Within LDA, GaAlAsSb (P3m1) is found to have a directionally averaged hole effective mass (harmonic mean) of 0.138 m₀, a G$_{VRH}$ of 37.31 GPa, a polycrystalline Young's modulus (Hill) of 93.71 GPa, an elastic constant C$_{11}$ of 120.2 GPa and an elastic constant C$_{12}$ of 42.07 GPa.
monoclinic AlNbO$_4$ was studied in PW91 (remark: doubtful), where its directionally averaged hole effective mass (harmonic mean) equals 2.980 m₀.
Ga$_3$AlP$_2$As$_2$ (R3m) was studied in TPSS, where its directionally averaged hole effective mass (harmonic mean) equals 0.174 m₀.
Within PBE, MgGeAs$_2$ (Pna2$_1$) is found to have a directionally averaged hole effective mass (harmonic mean) of 0.160 m₀, a G$_{VRH}$ of 24.81 GPa, a polycrystalline Young's modulus (Hill) of 64.17 GPa, an isotropic Poisson ratio (VRH) of 0.293 and a longitudinal acoustic velocity (polycrystalline average) of 4.601 km s⁻¹.